First-principles data

Formula & Space group & Case & Theory & Remark & Result \\
\hline
α-cristobalite SiO2(101), θ(F) = 4.9 nm⁻² & - & reaction Si* + F* + Hacnac(g) → Si(acnac)* + HF(g) (acnac = 4-iminopent-2-en-2-olate) at a top Si atom (originally bonded to 3 O and 1 F), periodic surface cell, 1.63 nm² in area & ωB97M-V//r2SCAN+rVV10 & not checked against measurements & reaction energy of ligand uptake 0.20 eV \\
reaction Mo(N(CH3)2)* → Mo* + N(CH3)2* on Si-terminated tetragonal MoSi2(112) & - & - & harmonic transition-state theory on optB88-vdW//rev-vdW-DF2 & the same calculation in rev-vdW-DF2 missed its lab check on barriers; the saddle has no imaginary mode on a rigid slab; the barrier may be too low, as DFT didn't follow the whole path & log10 of the forward rate constant in s⁻¹ at 200 °C 2.6; log10 of the forward rate constant in s⁻¹ at 300 °C 4.4; log10 of the forward rate constant in s⁻¹ at 400 °C 5.6; log10(k_rev/s⁻¹) at 300 °C, per site at unit coverages 5.7 \\
elementary step Rh(cyclo[CCHCHCHCH])(ads) → Rh(ads) + cyclo[CCHCHCHCH](ads) on the Rh(211) surface & - & - & harmonic transition-state theory on RPBE//rev-vdW-DF2 & - & log10 of the forward rate constant in s⁻¹ at 200 °C 3.7; log10 of the forward rate constant in s⁻¹ at 300 °C 5.4; log10 of the forward rate constant in s⁻¹ at 400 °C 6.5; log10(k_rev/s⁻¹) at 300 °C, per site at unit coverages 7.9 \\
gas-phase dissociative attachment (e + Ni(CO)2(NH3) → NH3 + Ni(CO)2⁻) & - & - & B2GP-PLYP-D3(BJ)//ωB97X-D3(BJ) & not checked against measurements; the double hybrid and the other functionals disagree; spin-contaminated & 0 K thermochemical limit for the reaction 2.52 eV \\
the gas-phase dissociative ionization e⁻ + OsOF → OsO⁺ + F + 2 e⁻ & - & - & PBE0-D3(BJ)//ωB97X-D3(BJ) & not checked against measurements; a ground state's spin is unsure & 0 K thermochemical limit for the reaction 14.00 eV \\
wurtzite AlN with Ca on 25% of the cation sites and Si on 25% of the cation sites & - & stress-free, one quasi-random Al24Ca12Si12N48 cell, single domain & HSE06 & not checked against measurements & elastic modulus C11 275 GPa; elastic modulus C12 125 GPa; elastic modulus C13 106 GPa; elastic modulus C33 259 GPa; elastic modulus C44 87 GPa \\
reaction of adsorbed Al(CH3)2 with adsorbed MoCl4 to form adsorbed Al(CH3)2Cl and MoCl3 on Mo(110) & - & - & RPBE//rev-vdW-DF2 & this method puts whole depositions too far uphill & ΔE_rxn (species adsorbed separately) 0.54 eV \\
RuSi & No. 221 & isolated 0.62 nm thick (110) slab, 3 ML, T = 300 K, I ∥ [001] & RPBE on rescaled r2SCAN geometries & not checked against measurements & ballistic-limit G/W (chemical potential shift Δμ = -0.2 eV) 8.01 G₀/nm; ballistic-limit G/W (chemical potential shift Δμ = -0.1 eV) 7.72 G₀/nm; ballistic-limit G/W (chemical potential shift Δμ = +0.1 eV) 7.77 G₀/nm; ballistic-limit G/W (chemical potential shift Δμ = +0.2 eV) 7.41 G₀/nm \\
diamond cubic Si & No. 227 & Cd_i, total magnetic moment 1 μB for q = +1 and 0 μB for q = 0, metastable configuration at q = +1 & r²SCAN & one charge is never the lowest (negative U); one charge would lose its carrier to a band; from an extrapolated curve; such values missed their lab check & reorganization energy in charge state +1, from the optimized geometry of charge state 0 0.20 eV \\
wurtzite-structure GaN with 25% of its cation sites occupied by Sc & - & (0001) film, εxx = εyy = +3%, single SQS cell (Ga36Sc12N48), single ferroelectric domain & r²SCAN & not checked against measurements & 33 component of the piezoelectric stress tensor e 2.26 C/m2; 31 component of the piezoelectric stress tensor e -0.28 C/m2; 15 component of the piezoelectric stress tensor e -0.09 C/m2; substrate-clamped piezoelectric coefficient (e31,f) -1.40 C/m2 \\
T-phase (P42/nmc) ZrO2 (110) film with 6 layers of metal ions and vacuum on both sides & - & Miller indices referred to a 3.6 × 3.6 × 5.2 Å cell, 4 H2O adsorbed per 26 Å² surface cell on each side & HSE06 on r2SCAN+rVV10 geometries & not checked against measurements; some molecules are loosely bound and turn easily; sensitive to the arrangement of H; the k-mesh can miss a band edge & VBM depth below the mean vacuum level of the two faces 7.34 eV; electron affinity χ (two-surface average) 1.56 eV; calculated bandgap energy (counting any surface states) 5.78 eV \\
4H-SiC & - & H_i-Be_Si pair, 4H polytype, charge -1, nearly C3v symmetry, local vibrational mode: the 2nd highest of 4, mostly of atoms other than the defect's H and Be, in a phonon gap & HSE06 at r2SCAN's lattice & its lab check passed, but had no case like this & harmonic vibrational wavenumber 719 1/cm \\
clean (10-10) surface of AlN & - & Cl atom (bonded to Al, and to Al of the surface; one of 2 alike) of intact adsorbed AlCl3, coverage 1.08 × 10¹⁴ cm⁻² & r2SCAN ΔSCF on r2SCAN+rVV10 geometries & not checked against measurements; at best metastable, as a reacted form is lower & Cl 2p3/2 core-level shift with respect to Al-bound Cl in gaseous AlCl3 -2.12 eV; initial-state component of the Cl 2p3/2 binding energy shift with respect to Cl bound to Al in gaseous AlCl3 -0.46 eV; electronic relaxation part of the chlorine 2p3/2 XPS shift, referenced to Cl attached to Al in AlCl3 vapour -1.66 eV \\
Cu6TlS4 & No. 139 & r²SCAN geometry & HSE06 + Boltzmann transport with a constant mean free path & not checked against measurements & [ρ(B) − ρ(0)]/ρ(0) (orbital, B ⊥ J, mean of three axes, Bλ = 100 T nm) 2.8 %; [ρ(B) − ρ(0)]/ρ(0) (orbital, B ⊥ J, mean of three axes, Bλ = 1000 T nm) 90 %; ordinary (orbital) longitudinal magnetoresistance averaged over three axes at a field–mean-free-path product of 100 T nm 0.77 %; ordinary (orbital) longitudinal magnetoresistance averaged over three axes at a field–mean-free-path product of 1000 T nm 24 % \\
CH3Cl* → CH3* + Cl* on the Si-terminated Mo3Si(110) surface & - & - & rev-vdW-DF2 & - & length of the breaking C-Cl bond in the transition state 2.37 Å; rigid-slab imaginary frequency at the first-order saddle point, given as a positive number 447 1/cm; net atomic Bader charges summed over the adsorbate in the transition state -0.31 e; ΔE_ZPE‡ for the forward reaction -0.07 eV \\
the gas-phase reaction Sr(NEtMe)2 → Sr(NEtMe) + NEtMe & - & - & ωB97M-V//PBE0-D3(BJ) & not checked against measurements & enthalpy of bond dissociation at 298 K 262.4 kJ/mol; Gibbs free energy of reaction at 298 K and 1 bar 205 kJ/mol; Gibbs free energy of reaction at 500 K and 1 bar 165 kJ/mol; Gibbs free energy of reaction at 700 K and 1 bar 125 kJ/mol \\
loss of one H atom from adsorbed CH4 to the Ru(0001) surface, leaving CH3* and H*, at an iodine precoverage of 5.9 atoms per nm² & - & slab area 1.02 × 10⁻¹⁴ cm² per cell & rev-vdW-DF2 & - & length of the breaking C-H bond in the transition state 1.58 Å; rigid-slab imaginary frequency at the first-order saddle point, given as a positive number 918 1/cm; net atomic Bader charges summed over the adsorbate in the transition state -0.18 e; ΔE_ZPE‡ for the forward reaction -0.12 eV \\
polar orthorhombic (Pca21) HfO2 with Ce on 6.25% of the cation sites & - & (111) film at +1% biaxial strain, one quasi-random Hf30Ce2O64 cell, uniform polarization reversal through the tetragonal structure & LDA & not checked against measurements & energy barrier for polarization reversal 59.3 meV per formula unit; energy of the switched state relative to the initial state, with the dopant sites unchanged 0.1 meV per formula unit; Ps along c (ΔP/2) 51.9 μC/cm² \\
Si–N bond cleavage by aqueous HF2⁻ in the silicon nitride cluster model Si(NH2)2(OH)-NHSiH3 & - & 1 M etchant, 3 more waters treated explicitly, associative channel & PBE0-D3(BJ)/SMD//B3LYP-D4 & this method missed its lab check & G_rel of the reactant complex (RC) at 25 °C, with the infinitely separated reactants set to zero 9.9 kJ/mol; G(TS1) − G(separated reactants) for Si–F formation at 25 °C 40.5 kJ/mol; ΔG(INT1, adduct) at 25 °C relative to separated reactants -29.2 kJ/mol; G_rel of intermediate 2 (adduct, 25 °C, reference: reactants at infinite separation) 45.5 kJ/mol; free energy of adduct intermediate IM3 with respect to the isolated reactants at 25 °C 13.3 kJ/mol; Gibbs free energy of the product complex relative to the separated reactants at 25 °C -39.4 kJ/mol \\
the aqueous cleavage of the Ga-O bond of Ga(OH)2(H2O)-OSn(OH)3 (a cluster model of an oxide of In, Ga, Zn or Sn, such as IGZO or ITO) by water & - & 3 further explicit waters, in pure water, hydrolysis & ωB97M-V/C-PCM//B3LYP-D4 & this method missed its lab check; the change with temperature is unreliable; the metal has fewer neighbors than in many solids, so may react far more easily than its film; the metal may hold too few waters; ωB97M-V's barriers on metals are below measured ones; forms with a further bridge, which can be much lower, were left out & per-bond log10 TST rate (rate in s⁻¹) in water alone at T = 80 °C 8.6; per-bond log10 TST rate (rate in s⁻¹) in water alone at T = 160 °C 9.3 \\
anatase TiO2 with 1 Al for Ti and 1 Cl for O in 16 formula units & - & lowest arrangement found, stress-free, space group P1, the ideal anatase cell's axes a ≤ b & r2SCAN+rVV10 & not checked against measurements; the cell is polar, so this may be a frozen ferroelectric's response; includes local shifts around the defects & ionic polarization P_ion (nominal charges) 4.5 μC/cm² \\
amorphous InGaZnO4 of low density (4.75 g/cm³) & - & O vacancy (charge +1) & r²SCAN & not checked against measurements; a learned potential made the glass; such forms are almost never the stable ones; some sites may ionize in a larger cell & standard deviation σ of the entire electron paramagnetic resonance spectrum due to indium, gallium and hydrogen hyperfine splittings, mean of 31 sites 265.7 mT; minimum standard deviation of the full EPR spectrum due to In, Ga and H hyperfine coupling among 31 sites 53.8 mT; square root of the second central moment of the full In, Ga and H EPR hyperfine pattern, maximum over 31 sites 683.4 mT; spread in overall ESR rms width from combined In, Ga and H hfs (1σ over 31 sites) 158.7 mT \\
V_O in an Mo(110)/m-HfO2(010)/Mo(110) stack with 5.6 extra O atoms per nm² & - & 1.7 Å from the outermost atomic plane of the electrode at interface 2, coordinated by 2 Hf and 2 Mo, 9.4×10¹³ cm⁻² & r²SCAN & one site in one model & change in the electrode's Bader electron count caused by the defect 0.88; shortest Mo···Mo distance across the vacancy site 2.56 Å \\
polar orthorhombic (space group No. 29) Hf0.5Zr0.5O2 co-substituted with Ga (6.25% of cation sites) and Sc (6.25% of cation sites) plus compensating O-site vacancies (3.12% of O sites) & - & unstressed, one Hf14Zr14Ga2Sc2O62 SQS, +P to −P along the lowest unconstrained path located, 32 f.u. switched & HSE06 on r2SCAN+rVV10 geometries & a more distorted form of the stress-free polar phase is lower & calculated bandgap energy (at the transition state) 4.94 eV \\
P21/c HfO2 with 12.5% of the cations replaced by Pr, charge-balanced by O vacancies at 3.12% site concentration & - & relaxed lattice parameters and positions (zero stress), one Hf28Pr4O62 SQS, no configurational averaging & r²SCAN & not checked against measurements & shortest pseudocubic lattice parameter 5.186 Å; intermediate pseudo-cubic cell parameter 5.232 Å; maximum pseudocubic lattice parameter 5.344 Å \\
chlorinated monoclinic HfO2(-111), with 2.3 terminal Cl and 6.9 bridging Cl per nm² & - & surface Cl atom (bonded to Hf; level with the surface's top heavy atom; one of 3 alike) & PBEsol ΔSCF on r2SCAN+rVV10 geometries & its lab check passed, but had no case like this & vacuum-referenced Cl 2p3/2 core-level binding energy calibrated against one experimental peak 203.88 eV \\
an O vacancy near the interface of amorphous Al2O3 on β-Ga2O3(-201) & - & 5.0 Å into the amorphous Al2O3 from interface 1, total charge +1, reaction: H in the O vacancy → the vacancy + H on a nearby anion & r²SCAN & one path at one site in one model; not checked against measurements & reverse barrier 0.51 eV \\
attack of HF2⁻, accompanied by NH4⁺, that cleaves the Ga–O bond of Ga(OH)2(H2O)-OGa(OH)2(H2O) (a molecular model of Ga2O3) in water & - & explicit solvation by 3 extra waters, 1 molar etchant in preassociated form, bond from metal to entering group formed first & ωB97M-V/C-PCM//B3LYP-D4 & this method missed its lab check; includes the metal's uptake of water; the metal may hold too few waters; forms with a further bridge, which can be much lower, were left out & Gibbs free energy of the product complex relative to the separated reactants at 25 °C -33.0 kJ/mol \\
amorphous oxide of In and Zn in the atomic ratio 1:1 & - & O atom (neighbours Zn at 1.99 Å (which has 4 O), In at 2.22 Å (5 O), In at 2.24 Å (6 O), In at 2.24 Å (6 O); 2.52 Å from the defect) with the most spin in its sphere at interstitial H (charge 0; as H on metal; nearest metals Zn at 1.7 Å, Zn at 1.8 Å, In at 2.4 Å, Zn at 3.2 Å and In at 3.3 Å) & LAK on r2SCAN geometries & a learned potential made the glass; the structure isn't a minimum in HSE06; this form is never the stable one in HSE06 & isotropic ¹⁷O hyperfine constant a_iso -35.6 MHz; smallest-magnitude principal value of the ¹⁷O hyperfine tensor -10.2 MHz; ¹⁷O HFC tensor principal value of intermediate magnitude -10.8 MHz; principal value of A(¹⁷O) with the largest magnitude -86.0 MHz \\
aqueous cleavage of the Si-Si bond of Si(BH3⁻)(SiH3)(OH)-SiH3 (a cluster model of silicon with boron) by HF2⁻ & - & explicit solvation by 3 extra waters, 1 molar etchant, direct channel, not via an adduct & PBE0-D3(BJ)/SMD//B3LYP-D4 & this method missed its lab check; continuum solvation is poor at so high a charge & G_rel of the reactant complex (RC) at 25 °C, with the infinitely separated reactants set to zero 21.8 kJ/mol; free energy ΔG at 25 °C of the first activated complex, in which Si-F forms as Si-Si breaks, taking the separated reactants as zero 95.2 kJ/mol; intermediate free energy referenced to the free reactants (bond broken, entering group bonded to the centre, 25 °C) 65.5 kJ/mol; free energy at 25 °C of the second activated complex (3 hydrogen transfers) relative to the sum of the individual reactant free energies 65.4 kJ/mol; Gibbs free energy of the product complex relative to the separated reactants at 25 °C -49.5 kJ/mol \\
Rh2Si & No. 62 & Si_Rh, crystallographic site, multiplicity 4, oriented site-symmetry symbol .m., lowest-energy form of this kind found & RPBE + dilute-defect thermodynamics & not checked against measurements & apparent defect formation energy at 300 °C, stoichiometric composition 2.53 eV; effective formation energy at 300 °C with 0.2 at.% excess Rh 3.86 eV; effective formation energy at 300 °C with 0.2 at.% excess Si -0.01 eV \\
reaction Al(CH3CH(CH2)CH3)2(Me-amd)* → Al(CH3CH(CH2)CH3)(Me-amd)* + CH3CH(CH2)CH3* on Al-terminated θ-CuAl2(001) & - & Me-amd: N,N'-dimethylacetamidinate & harmonic transition-state theory on RPBE//rev-vdW-DF2 & - & log10(k_rev/s⁻¹) at 300 °C, per site at unit coverages 0.8; log10 of the reactive sticking probability at 300 °C -19.2 \\